Q: What does HSE give for Al₂CuLiSe₂S₂ (C2, monoclinic) (m/n superlattice, m = 1, n = 1)?
A: The average distance d_avg from Se to the 4 nearest atoms is 2.433 Å and the average distance d_avg from S to the 4 nearest atoms is 2.329 Å.

Task: estimate the r2SCAN+rVV10 result for NiMnSeS (Pmm2, orthorhombic) (m/n superlattice, m = 3, n = 3).
Answer: average distance d_avg from Se to the 4 nearest atoms 2.309 Å

Task: estimate the r²SCAN result for Zn₃Cd₃SeSTe₄ (P1, triclinic) (m/n superlattice, m = 2, n = 2).
Answer: average distance d_avg from Se to the 4 nearest atoms 2.632 Å